First-principles data

r2SCAN meta-GGA predicts that Pb2O3 in P21/c has a hole mass (at 27° from the normal to the ab plane) of 1.5 m_e, a hole mass (at 27° from a) of 2.8 m_e and a hole mass (along b) of 2.9 m_e.
r2SCAN meta-GGA predicts that orthorhombic Li8Sb2Se in No. 71 has an electron mass (along c) of 0.31 m_e, an electron mass (along a) of 0.41 m_e and an electron mass (along b) of 0.90 m_e.
r2SCAN meta-GGA predicts that rhombohedral NaTl2Sc3F12 in No. 166 has a mean Bader basin volume (Na) of 9.6 Å³, a mean Bader basin volume (Tl) of 37.0 Å³, a mean Bader basin volume (Sc) of 8.0 Å³ and a mean Bader basin volume (F) of 17.0 Å³.
r2SCAN meta-GGA predicts that NiPd6Pt2 in C2/m has a states at the Fermi level of 1.07 per eV per atom.
r2SCAN+rVV10 predicts that triclinic Na2C6O4Br2·4H2O in No. 2 has an electron mass (at 15° from b) of 7.5 m_e and an electron mass (at 18° from a) of 17 m_e.
r2SCAN meta-GGA predicts that LaNb2Os2 in I4/mmm has a calculated band gap of 0.00 eV.
r2SCAN+rVV10 gives tetragonal Ba2CaPd4Bi3 in No. 115 a wavelength (dip in reflectance) of 530 nm and a reflectance (dip in reflectance) of 36 %.
r2SCAN meta-GGA gives tetragonal MoNi5Cu2 in No. 139 a shear modulus of 86.4 GPa, a Young's modulus of 229 GPa, a Poisson ratio of 0.32, a density of 9.52 g/cm³, a hydrostatic bulk modulus of 215 GPa and a universal anisotropy index of 0.88.